First-principles data

DFT-r2SCAN gives Y4TeS3 (space group P63/mmc) a states at the Fermi level per eV per atom of its element (Y 4d) of 0.57, a states at the Fermi level per eV per atom of its element (Te 5s) of 0.006, a states at the Fermi level per eV per atom of its element (Te 5p) of 0.045 and a states at the Fermi level per eV per atom of its element (S 3p) of 0.046.

DFT-r2SCAN gives YRuBN (space group P4/nmm) a states at the Fermi level per eV per atom of its element (Y 4d) of 0.15, a states at the Fermi level per eV per atom of its element (Ru 4d) of 0.83, a states at the Fermi level per eV per atom of its element (B 2p) of 0.19 and a states at the Fermi level per eV per atom of its element (N 2p) of 0.064.

DFT-r2SCAN gives Hf3Ru2Au (space group P4/mmm) a states at the Fermi level per eV per atom of its element (Hf 5d) of 0.50, a states at the Fermi level per eV per atom of its element (Ru 4d) of 0.19 and a states at the Fermi level per eV per atom of its element (Au 5d) of 0.12.

DFT-r2SCAN predicts that Fe2TiSi (space group P4/mmm) has a states at the Fermi level per eV per atom of its element (Fe 3d) of 0.10, a states at the Fermi level per eV per atom of its element (Ti 3d) of 0.007 and a states at the Fermi level per eV per atom of its element (Si 3p) of 0.004.

DFT-r2SCAN predicts that YSc3Rh2 (space group Pmc21) has a states at the Fermi level per eV per atom of its element (Y 4d) of 0.96, a states at the Fermi level per eV per atom of its element (Sc 3d) of 1.02 and a states at the Fermi level per eV per atom of its element (Rh 4d) of 0.18.

DFT-r2SCAN predicts that Bi6O8F (space group R-3) has a states at the Fermi level per eV per atom of its element (Bi 6s) of 0.024, a states at the Fermi level per eV per atom of its element (Bi 6p) of 0.43, a states at the Fermi level per eV per atom of its element (O 2p) of 0.041 and a states at the Fermi level per eV per atom of its element (F 2p) of 0.044.

DFT-r2SCAN gives NbCo2B2 (space group I4/mmm) a states at the Fermi level per eV per atom of its element (Nb 4d) of 0.74, a states at the Fermi level per eV per atom of its element (Co 3d) of 0.79 and a states at the Fermi level per eV per atom of its element (B 2p) of 0.13.

DFT-r2SCAN gives EuPtGe (space group P213) a states at the Fermi level per eV per atom of its element (Eu 5d) of 0.17, a states at the Fermi level per eV per atom of its element (Eu 4f) of 0.92, a states at the Fermi level per eV per atom of its element (Pt 5d) of 0.084, a states at the Fermi level per eV per atom of its element (Ge 4s) of 0.011 and a states at the Fermi level per eV per atom of its element (Ge 4p) of 0.16.